First-principles data

Formula	Space group	System	Functional	DFT-HSE06 adsorption energy of atomic fluorine [eV]
Ruddlesden–Popper Ba₃Zr₂O₇(001) surface	-	-	the study of adsorption in HSE06 (starting from r2SCAN's structures)	0.88
rock-salt CaO	Fm-3m	(100) surface	the study of adsorption in HSE06 (starting from r2SCAN's structures)	1.17
Ca6Y2O9	P-3m1	(0001) surface	the study of adsorption in HSE06 (starting from r2SCAN's structures)	2.20
Ca₂Zr₃O₈(100) surface	C2/m, no. 12	-	the study of adsorption in HSE06 (starting from r2SCAN's structures)	1.96